{"compound": "KInO2", "space_group": "#166", "method": "HSE06", "calculated E_g [eV]": 3.80}
{"compound": "NaRaF3", "space_group": "P4/mbm", "method": "r²SCAN+rVV10", "min. optical phonon freq. (Γ point) [cm-1]": -5, "ω_max(Γ) with LO–TO splitting [cm-1]": 445}
{"compound": "CaHgSn2O6", "space_group": "#26", "system": "temperature: 300", "method": "Boltzmann equation in PET-MAD, on a structure that the potential relaxed and DFT didn't", "MLIP-BTE ⟨κ_lat⟩ at 300 K [W/(m K)]": 2.96, "κ_ph at 300 K along the most thermally conductive direction, from the BTE using a machine learning potential (MLP) [W/(m K)]": 3.28, "lattice thermal conductivity along the least conductive direction at 300 K (BTE, machine-learned potential) [W/(m K)]": 2.72, "κ_L,max/κ_L,min at 300 K (MLIP, BTE)": 1.21, "average isotopically pure lattice thermal conductivity at 300 K (BTE, machine-learning potential) [W/(m K)]": 2.98, "phonon ⟨Γ/ω⟩ at 300 K (MLIP, BTE) [%]": 2.3}
{"compound": "K4BaP2", "space_group": "#160", "method": "PBEsol, quasi-harmonic to first order", "α_L (directional mean, 300 K, PBEsol) [ppm/K]": 31.2, "average Grüneisen parameter at 300 K (PBEsol)": 1.51, "PBEsol thermal pressure coefficient at 300 K [MPa/K]": 1.83}
{"compound": "KLi2LaF6", "space_group": "P4/mmm", "method": "DD-r²SCANH with spin-orbit coupling", "DD-r²SCANH E_g(min. direct) − E_g(fundamental) [eV]": 0.02}
{"compound": "VB2PO8", "space_group": "P-4", "method": "r2SCAN", "calculated E_g [eV]": 3.41}
{"compound": "TbBS3", "space_group": "#33", "method": "r2SCAN", "optical permittivity ε_opt": 6.24, "min. optical phonon freq. (Γ point) [cm-1]": 71, "ω_max(Γ) with LO–TO splitting [cm-1]": 899, "mean polar phonon frequency [cm-1]": 135}
{"compound": "ThIrBeSi2", "space_group": "#107", "method": "r²SCAN+rVV10", "heat of formation [eV atom⁻¹]": -0.76}